Calculated properties

compound  symmetry  case  observed  method  remark  m_e* [m_0]
K3Sb2Cl9  P321  -  -  DFT-r2SCAN  -  0.94
W3MoO8  No. 187  -  -  DFT-PBEsol  -  0.62
AlB3N4  P-4m2  -3% biaxial strain in the (110) plane  -  DFT (LDA)  -  0.46
AgLiZnS2  No. 119  -  -  DFT-PBEsol  -  0.11
Mg2PbSe2S  Cmc21  -  -  DFT-PBEsol  -  0.78
LuTaO4  No. 119  -  -  DFT-PBEsol  doubtful  0.48
InGa3Al2N6  Pm  -1% uniaxial strain along [010]  -  DFT-r2SCAN  -  0.20
HfMoO5  Pm  +1.5% uniaxial strain along [100]  -  DFT-PBE  doubtful  0.75
B3N2As  No. 8  -  -  mBJ  -  0.52
Ge5Si9  R3m  +1% biaxial strain in the (10-10) plane  -  RPBE  -  0.29
Ge5SiN8  Pm  -1% uniaxial strain along [010]  -  DFT (LDA)  -  0.33
CuAsF4  No. 166  on the lattice of CuSbF4  -  TPSS  -  1.27
CdZnSSe  No. 25  at 1 GPa  -  LDA (VWN)  -  0.09
Sc4InN5  No. 166  +1% biaxial strain in the (0001) plane  -  DFT-r2SCAN  -  0.42
Mn2P2O7  No. 14  -0.8% biaxial strain in the (001) plane  -  RPBE  not the ground state  3.50
Sn4S7Se  P3m1  -  -  r2SCAN+D3(BJ)  -  0.36
WMo3S8  Imm2  +2.4% biaxial strain in the (010) plane  -  PBE+D3(BJ)  -  0.61
B2Te3  R-3c  -  -  vdW-DF  -  0.31
GeSi5N8  I-4  -  -  DFT-r2SCAN  -  0.68
GeSi9  No. 119  -0.8% uniaxial strain along [100]  -  DFT-PBE  doubtful  0.27
Ge2SSe  No. 31  -0.8% biaxial strain in the (010) plane  -  rev-vdW-DF2  -  0.29
K2MgSiO4  No. 216  -  -  DFT-PBE  -  0.46
AgNbO3  Pm-3m  -  -  DFT-PBEsol  -  0.38
3C-SiC  No. 216  +2.4% shear strain between [001] and [110]  unstrained SiC (zincblende, F-43m): electron mass = 0.31 m_e  DFT-PBE  doubtful  0.29
Lu4Ti3O12  R-3  -  -  DFT-PBEsol  -  1.34
ZrCl4  P2/c  at 3 GPa  -  DFT (LDA)  -  1.21
K2TeCl3Br3  R3m  -  -  DFT-PBE  doubtful  0.44
BaSrZr2O6  No. 25  -  -  rev-vdW-DF2+U  -  0.59
SrPbTi2O6  No. 123  +2% biaxial strain in the (001) plane  -  r2SCAN+rVV10  -  0.69
ScInBN3  No. 156  -  -  DFT (LDA)  -  0.38
Ba2TiZrO6  No. 123  +2% uniaxial strain along [100], other dimensions held  -  DFT-PBEsol  -  0.60
open-framework Si (Si24)  -  at 2 GPa  Si (phase not stated) at ambient pressure: electron mass = 0.19 m_e (light electrons (smaller of two masses))  GFN1-xTB (tight binding)  doubtful  0.40